According to RPBE on rescaled r²SCAN geometries, an extra Cl atom in amorphous Ta4N (mean over cells, most stable site half filled in equilibrium with ideal Cl2 gas) (remark: not checked against measurements; a most stable site has a host atom moved to another place, and a lower one may have been missed; a learned potential made the glass) has a log10 of the gas pressure in bar at 25 °C of 13.3, a log10 of the gas pressure in bar at 100 °C of 12.5 and a log10 of the gas pressure in bar at 400 °C of 10.9.

According to r2SCAN meta-GGA, an extra Cl atom in amorphous Mo2C (mean over cells, most stable site half filled in equilibrium with ideal Cl2 gas) (remark: not checked against measurements; a site's energy may be too low, if the glass itself settled; a most stable site has a host atom moved to another place, and a lower one may have been missed; the glass itself settled at a site, which makes this unsure; a learned potential made the glass) has a log10 of the gas pressure in bar at 25 °C of 37.7, a log10 of the gas pressure in bar at 100 °C of 32.1 and a log10 of the gas pressure in bar at 400 °C of 22.0.